DFT results

Ca9CdO10 (space group C2/m), Cd vacancy, in the growth that favours it most
functional: r2SCAN with HSE06 band edges
remark: further charges may be stable
defect formation energy of the +1 charge state for EF at the valence band edge: 4.12 eV
defect formation energy of the -1 charge state for EF at the valence band edge: 4.45 eV
defect formation energy of the -2 charge state for EF at the valence band edge: 5.92 eV

MoFe2P12 (space group No. 60), H interstitial, at the chemical potential limit most favorable to the defect
functional: r2SCAN with HSE06 band edges
formation energy for EF in the middle of the band gap: 1.30 eV

BaCuS3 (space group No. 4), (010) facet, top layer S, then S and BaCuS
functional: r2SCAN+rVV10
work function φ: 5.5 eV

Pt6B (space group C2/c), (110) surface, ending in Pt over B, Pt and Pt
functional: r2SCAN
work function φ: 5.4 eV

MgZnSe2 (space group Pmn21), interstitial Se
functional: HSE06
(+1/0) defect level above the top of the valence band: 0.39 eV
donor ionization energy (+1/0): 2.59 eV

MgMnGa4Se8 (space group No. 81), (102) facet, top layer MnGa2Se3, then Se, from the bulk band edges
functional: r2SCAN+rVV10
electron affinity (EA): 4.1 eV

K2LiGaF6 (space group No. 225), Li on the Ga site, at the chemical potential limit most favorable to the defect
functional: r2SCAN with HSE06 band edges
remark: further charges may be stable
formation energy for EF in the middle of the band gap: -1.51 eV

B4 ZnO, pair made of Ag on the Zn site and Li on the Zn site
functional: HSE06
remark: Li_Zn probably holds its hole too weakly here
Eb (isolated defects minus complex) for (Ag_Zn–Li_Zn)× from Ag_Zn• + Li_Zn′: 0.58 eV
Eb (isolated defects minus complex) for (Ag_Zn–Li_Zn)′ from Ag_Zn× + Li_Zn′: 0.19 eV
Eb (isolated defects minus complex) for (Ag_Zn–Li_Zn)′′ from Ag_Zn′ + Li_Zn′: -0.43 eV

CaAl6(SO4)4(OH)12 (space group No. 166), (0001) facet, top layer O (out of 4 O), then S, 3 O (out of 4 O) and 3 H, from the bulk band edges
functional: HSE06
ionisation energy: 10.1 eV

Al2Ge2O7 (space group No. 15), vacant Ge site
functional: HSE06
remark: further charges may be stable
(+2/+1) defect level above the top of the valence band: 1.98 eV
(+2/+1) defect level below the bottom of the conduction band: 3.64 eV
(+1/0) defect level above the top of the valence band: 2.11 eV
donor ionization energy (+1/0): 3.51 eV
(0/-2) defect level above the top of the valence band: 2.79 eV
(0/-2) defect level below the bottom of the conduction band: 2.83 eV

zinc-blende BAs, interstitial C (C_i) diffusion, q=-2
functional: r2SCAN
migration energy along at least the [0 0 1] direction: 1.43 eV

MgS (space group No. 160), (01-12) facet, top layer half a layer of Mg, then S, Mg and S, from the bulk band edges
functional: r2SCAN
ionisation energy: 6.8 eV

Si2(CN2)N2 (space group No. 41), Fe interstitial
functional: HSE06
(+2/+1) defect level above the top of the valence band: 2.23 eV
(+2/+1) defect level below the bottom of the conduction band: 3.56 eV
(+1/0) defect level above the top of the valence band: 3.39 eV
donor ionization energy (+1/0): 2.40 eV
acceptor ionization energy (0/-1): 3.82 eV
(0/-1) defect level below the bottom of the conduction band: 1.97 eV

Cu3AsSe4 (space group I-42m), dilute Sn solute
functional: r2SCAN
remark: it replaces As
E_sol at the solubility limit: -0.02 eV
misfit volume ΔV: 6.9 Å³ per solute atom

MgCd4S5 (space group I-4), (110) surface, ending in half a plane of S over Cd, S and Cd, from the bulk band edges
functional: HSE06
ionisation energy: 7.4 eV

BaTe2 (space group I4/mcm), As on Te's site
functional: r2SCAN+rVV10 with HSE06 band edges
number of unpaired spins in charge state 0: 1
number of unpaired spins in charge state -1: 0.00